Simulation summary

Within r2SCAN+rVV10, the short-circuited Pd/BaTiO$_3$/Pd heterostructure (tetragonal P4mm film, all layers (001)-oriented) (17 cation planes thick, ending in BaO, fcc Pd strained to fit the film, abrupt single-domain model, planes counted from the interface that the polarization points away from) (remark: not checked against measurements) is found to have a PDOS of cation plane 13 at the Fermi level of 2.7e-06 per eV per cation, a PDOS of cation plane 14 at the Fermi level of 0.00058 per eV per cation, a PDOS of cation plane 15 at the Fermi level of 0.00011 per eV per cation, a PDOS of cation plane 16 at the Fermi level of 0.011 per eV per cation and a PDOS of cation plane 17 at the Fermi level of 0.012 per eV per cation.

scission of SiClI$_2$* into SiClI* and I* on the (100) face of the δ phase of Ni$_2$Si terminated by Ni (axes b < a < c) was studied in optB88-vdW//rev-vdW-DF2 (remark: the same calculation in rev-vdW-DF2 missed its lab check; a bond is so stretched that an adsorbate may be little more than its pieces; the path may not begin at the reactant's pose; no saddle was found on the path), where its ΔE$_{max}$ of the proposed path vs. adsorbed reactant equals 0.10 eV.

The reaction OH* + PhSH → SPh* + H2O (PhSH = benzenethiol) on amorphous SiO$_2$ with 4.1×10¹⁴ OH/cm² (1.45 nm² cell, gas at 10 Pa) was studied in transition-state theory on r2SCAN+rVV10 (remark: not checked against measurements; one patch of a glass that a learned potential made; the slab has a lower form), where its k$_B$ T² d ln k$_{des}$/dT for the gaseous product at 250 °C equals 0.21 eV, its log₁₀ of the Arrhenius prefactor for desorption of the gaseous reaction product, in s⁻¹, at 250 °C equals 14.5 and its log10(k$_{des}$/s⁻¹) of the gaseous product at 250 °C equals 12.4.

An ordered monolayer of the thiol C18H38S (R-SH → RS* + ½ H2, R = octadecyl) on bare Cu(100) surface (4.51 molecules per nm², 2 per cell) was studied in r2SCAN+rVV10 on rev-vdW-DF2 geometries (remark: this kind of calculation missed its lab check; without the metal adatoms that real thiolates bind; such changes were mostly too negative), where its ΔΦ equals -1.96 eV.

adsorbed RuO$_4$ on bare Rh(111) (coverage 1.01 per nm², reacted: split into RuO3 (on Rh) and O (on Rh), 1 Ru-O bond opened) was studied in rev-vdW-DF2 (remark: the same calculation in r2SCAN+rVV10 missed its lab check; other products may be lower), where its energy of reactive adsorption from the gas phase, negative for exothermic adsorption equals -3.48 eV.

Sc-doped layered hexagonal AlN (33.3% of cation sites, layers held flat) (clamped to the wurtzite phase's (0001) plane at -1% biaxial strain, one quasi-random Al32Sc16N48 cell) was studied in DFT (r2SCAN) (remark: the same calculation in HSE06 missed its lab check), where its calculated E$_g$ (counting any defect levels) equals 1.8 eV.

Within PBEsol ΔSCF on r2SCAN+rVV10 geometries, a surface Ru atom (bonded to H and 9 Ru; level with the adsorbate-free surface's top heavy atom) beside reacted Hf(MeCp)2Me(OMe) (split into C13H17HfO (on Ru) and CH3 (on Ru)) on clean Ru(0001) surface (coverage 0.63 per nm²) (remark: its lab check passed, but had no case like this; other products may be lower) is found to have a Ru 3d5/2 binding energy (referenced to the Fermi level, calibrated to one measured line) of 279.71 eV and a Ru 3d5/2 BE shift from the substrate signal of -0.28 eV.

Within HSE06 on r2SCAN geometries, a Zn atom (bonded to 5 O at 1.87 to 2.26 Å) in amorphous InGaZnO4 (defect-free, quenched sample 5) (remark: such values missed their lab check; a learned potential made the glass) is found to have a zinc-67 quadrupolar coupling C_Q of 28.4 MHz.

gaseous GaMe2(CH2SiMe3)⁻ (doublet, anion of: dimethyl(trimethylsilylmethyl)gallium) was studied in ωB97X-D3(BJ) (remark: the ion is at best metastable), where its length of the shortest bond between central Ga and ligand C equals 2.036 angstrom, its longest center-to-ligand Ga–C distance equals 2.055 angstrom, its θ$_{min}$(C–Ga–C) equals 109 degrees and its largest carbon–gallium–carbon bond angle equals 114 degrees.

the formation of the CO⁺/Mo(CO)3(PH3)⁻ ion pair in electron collisions with free Mo(CO)4(PH3) molecules was studied in PBE0-D3(BJ)//ωB97X-D3(BJ) (remark: not checked against measurements), where its thermochemical onset at 0 K equals 14.48 eV.

Within scalar-relativistic LDA, an isolated neutral Sc–Pd atom pair (lowest electronic state found, head-on collision, by centre-of-mass energy) (remark: not checked against measurements) is found to have a distance of closest approach at 1 eV of 1.594 angstrom, a distance of closest approach at 3 eV of 1.540 angstrom, a distance of closest approach at 10 eV of 1.420 angstrom, a distance of closest approach at 30 eV of 1.249 angstrom, a distance of closest approach at 100 eV of 1.017 angstrom and a distance of closest approach at 300 eV of 0.803 angstrom.

Within scalar-relativistic r2SCAN, an isolated pair of neutral Mg and Sr atoms (lowest electronic state found, the interaction energy over the bare nuclei's repulsion) (remark: not checked against measurements) is found to have a V(r)/[Z₁Z₂e²/(4πε₀r)] at a separation of 3 Å of 0.000221, a V(r)/[Z₁Z₂e²/(4πε₀r)] at a separation of 3.25 Å of 5.86e-05, a V(r)/[Z₁Z₂e²/(4πε₀r)] at a separation of 3.5 Å of -3.59e-05 and a V(r)/[Z₁Z₂e²/(4πε₀r)] at a separation of 3.75 Å of -8.38e-05.

Within rev-vdW-DF2//r2SCAN+rVV10, SiCl4 adsorbed on Si(111), with one CH3 on each top Si atom (coverage 0.87 per nm², intact) (remark: not checked against measurements) is found to have a ΔE$_{ads}$ (negative means binding) of -0.29 eV.

Within HISS, V_O–2H complex near the interface of a-Al$_2$O$_3$ on a-InGa$_3$Zn$_2$O$_8$ (1.2 Å into the amorphous Al2O3 from interface 1) (remark: one site in one model; shallow levels aren't counted; the passivant doesn't stay bonded at the defect; includes a wider rearrangement of the stack; its depth differs with its charge) is found to have a preferred charge state for a Fermi level at the valence band top of amorphous InGa$_3$Zn$_2$O$_8$ of 4 e and a most stable charge state when E$_F$ lies at the CBM of a-InGa$_3$Zn$_2$O$_8$ of 2 e.

cyclo[C(CHCH$_2$)CHCHCHCHCH]* + O* → cyclo[C(CHCH)CHCHCHCHCH]* + OH* on Mo(111) was studied in harmonic transition-state theory on RPBE//rev-vdW-DF2, where its common logarithm of the rate constant of the forward reaction in s⁻¹ per site, at 200 °C and unit coverages equals 4.2, its common logarithm of the rate constant of the forward reaction in s⁻¹ per site, at 300 °C and unit coverages equals 5.7, its common logarithm of the rate constant of the forward reaction in s⁻¹ per site, at 400 °C and unit coverages equals 6.8 and its log10 of the reverse reaction rate per site in s⁻¹ at unit coverages and 300 °C equals 9.7.

The step along [011] on the Al-ended (100) surface of RuAl (space group Pm-3m) (unreconstructed, one layer high, from the vicinal (6 -1 1) surface with terraces 12.6 Å wide, third lowest-energy edge termination in PBEsol at midway chemical potentials, whose least coordinated atom is Al with 7 neighbours, with 1 fewer Al atom per period than the crystal and its terraces would have, for the Al atom with 12 neighbours within 3.09 Å) was studied in DFT (PBEsol), where its z − z$_{bulk}$ (z along the outward normal of the vicinal surface) equals -0.06 angstrom and its mean bond strain with respect to the bulk crystal equals -1.0 %.

Within DFT (r2SCAN), Si on Al's site at the antiphase boundary on (110) in NiAl (space group Pm-3m) (with a shift of 1/2[1-11], after sliding sideways from the ideal structure) is found to have a silicon Bader net charge at the nearest site to the fault plane of 0.01 e, a nearest-neighbor distance of Si on the site nearest the fault plane of 2.362 angstrom, a silicon Bader net charge away from the fault (bulk-like site) of 0.17 e, a distance between Si and its closest neighboring atom, far from the fault of 2.399 angstrom and a defect relaxation volume away from the fault, in the bulk-like region of -2.0 Å^3.

a bilayer of α-In2Se3-type Ga2S3 (fourfold side down) in AbBcA CaAbC stacking (sites lettered from the bottom, anions in capitals) was studied in rev-vdW-DF2 (remark: not checked against measurements), where its electrostatic potential of the top vacuum region relative to the bottom one equals -2766.3 mV, its rigid-layer shear (C) mode frequency equals 14.8 cm-1 and its ω$_{LBM}$ (rigid layers) equals 29.2 cm-1.

Within B3LYP-D4/C-PCM, the first transition state in the aqueous cleavage of the Si-O bond of Si(CH=CH2)(OH)2-OSiH3 (a cluster model of a low-k film or a silane's monolayer) by water (3 further explicit waters, in pure water, associative path; at this point: Si-O forms and 2 H transfers) is found to have a distance between the central Si and the leaving O of 1.794 angstrom, an imaginary frequency (absolute value) of 695 cm-1, a forming Si–O bond distance of 1.805 angstrom and a ∠(incoming group···central atom–leaving group) of 176 degrees.

Within r2SCAN+rVV10, the reaction Ga(CH3)3(g) → Ga(CH3)2* + CH3* (dissociative adsorption; Ga(CH3)2 goes to the P atom and CH3 to the Ga atom) at two bonded surface atoms (bare Ga and bare P) on clean GaP(110) (1.25 nm² cell) (remark: not checked against measurements) is found to have a reactant E$_{ad}$ (negative for exothermic adsorption) of -1.14 eV and a product energy relative to the isolated reactants of -1.50 eV.

an isolated neutral Ar–Pt atom pair (lowest electronic state found, head-on collision, by centre-of-mass energy) was studied in scalar-relativistic PBE0 (remark: not checked against measurements), where its distance of closest approach at 300 eV equals 0.846 angstrom, its distance of closest approach at 1000 eV equals 0.614 angstrom and its distance of closest approach at 3000 eV equals 0.4325 angstrom.

HfO$_2$ in the polar orthorhombic Pca2_1 phase ((101) film at -1% biaxial strain, single domain, axis 1 the long one and 3 along the polarization as counted from fluorite) was studied in r2SCAN+rVV10 (remark: not checked against measurements), where its e$_{33}$ equals -1.50 C/m², its e$_{31}$ equals -1.45 C/m², its e$_{32}$ equals -1.57 C/m², its e$_{15}$ equals -0.22 C/m² and its e$_{24}$ equals 0.63 C/m².

Within RPBE//PBE0-D3(BJ), the gas-phase reaction CH3CH(CH3)NCHCHNC(CH2)CH3 → CH3C(CH2)NCHCHNC(CH3)CH3 + H (remark: not checked against measurements) is found to have a ΔH$_{rxn}$ at 298 K of 287.7 kJ mol⁻¹.

Within ωB97M-V/SMD//B3LYP-D4, the aqueous cleavage of the Si-N bond of SiH(NH2)2-NHSiH3 (a cluster model of hydrogen-rich nitride or polysilazane) by HF with H3O⁺ (3 further explicit waters, etchant at 1 mol/L, its parts already together, associative path) (remark: this method missed its lab check) is found to have a reactant-complex free energy at 25 °C, referenced to the free reactants of -26.3 kJ mol⁻¹, a relative Gibbs free energy of TS1 (Si-F bond forming and 4 H transfers, 25 °C, separated reactants set to zero) of -19.7 kJ mol⁻¹, a Gibbs free energy of the first intermediate (adduct) relative to the separated reactants at 25 °C of -107.4 kJ mol⁻¹, a ΔG(separated reactants → transition state 2) for forming the Si–O bond at 25 °C of -91.9 kJ mol⁻¹, a Gibbs energy ΔG of the 2nd intermediate (addition complex) relative to the infinitely separated reactants at 25 °C of -103.4 kJ mol⁻¹ and a G(TS3, 3 H transfers) − ΣG(isolated reactants) at 25 °C of -81.3 kJ mol⁻¹.